CaS3 (space group Aea2), -0.75% biaxial strain in the (001) plane | DFT-r2SCAN | strain energy 0.551 meV/atom | half-trace of the in-plane stress tensor (compression negative) -0.524 GPa
Sr₃PbO₄ (space group Amm2), biaxial ε_∥ = +1.5%, (100) plane | PET-OMat-S (machine-learned potential) | strain energy 3.476 meV/atom | half-trace of the in-plane stress tensor (compression negative) 2.004 GPa
Nb₂V₃Al (space group R3̄m), +2.4% biaxial (112̄0) strain at constant perpendicular cell length | PET-OMAD-S (machine-learned potential) | strain energy 17.32 meV/atom | half-trace of the in-plane stress tensor (compression negative) 7.384 GPa
GaAl₃BAs₅ (space group R3m), -2.25% biaxial (0001) strain at constant perpendicular cell length | PET-OMat-S (machine-learned potential) | strain energy 12.30 meV/atom | half-trace of the in-plane stress tensor (compression negative) -4.232 GPa
Ca₃MgCu₂ (space group P4/mmm), +1% biaxial (100) strain at constant perpendicular cell length | PET-OMat-S (machine-learned potential) | strain energy 1.064 meV/atom | half-trace of the in-plane stress tensor (compression negative) 0.656 GPa
Pb₂SnS₃ (space group Immm), biaxial ε_∥ = +0.5%, (010) plane | AM05 | strain energy 0.602 meV/atom | half-trace of the in-plane stress tensor (compression negative) 0.740 GPa
rhombohedral perovskite LaCuO₃, biaxial ε_∥ = -1.5%, (101̄0) plane | PET-OMAD-S (machine-learned potential) | strain energy 1.320 meV/atom | half-trace of the in-plane stress tensor (compression negative) -0.902 GPa
Au₃Ag₂In (space group P6̄m2), [112̄0]–[0001] shear strain: +0.75% | PET-OMAD-S (machine-learned potential) | strain energy 0.056 meV/atom | τ_shear 0.175 GPa
YSF (space group Pnma), biaxial ε_∥ = -1%, (001) plane | DFT-r2SCAN | strain energy 1.499 meV/atom | half-trace of the in-plane stress tensor (compression negative) -1.176 GPa
W₂SO₅ (space group P4mm), biaxial ε_∥ = +1%, (110) plane | r2SCAN+rVV10 (remark: doubtful: it relaxed to a cell whose proportions differ from the given one's by over 8%) | strain energy 2.414 meV/atom | half-trace of the in-plane stress tensor (compression negative) 2.166 GPa
Ag2Ga2S3Te (space group C2), -1.5% biaxial strain in the (010) plane | DFT-r2SCAN | strain energy 2.167 meV/atom | half-trace of the in-plane stress tensor (compression negative) -0.988 GPa
Al4N3P (space group Pm), +3% biaxial strain in the (001) plane, other dimensions held | PET-OMAD-S (machine-learned potential) | strain energy 22.97 meV/atom | half-trace of the in-plane stress tensor (compression negative) 9.271 GPa